ωB97M-V//ωB97X-D3(BJ) gives the reaction of MoO2Br2 with N2H4 to form MoO2(NH2NH)Br and HBr in the gas phase (remark: this method missed its lab check on transition metals' reaction enthalpies) a ΔH_rxn at 298 K of 14.0 kJ mol⁻¹, a reaction Gibbs free energy (T = 100 °C, p = 1 bar) of 19.1 kJ mol⁻¹, a reaction Gibbs free energy (T = 200 °C, p = 1 bar) of 20.3 kJ mol⁻¹, a reaction Gibbs free energy (T = 300 °C, p = 1 bar) of 21.2 kJ mol⁻¹ and a reaction Gibbs free energy (T = 400 °C, p = 1 bar) of 21.9 kJ mol⁻¹.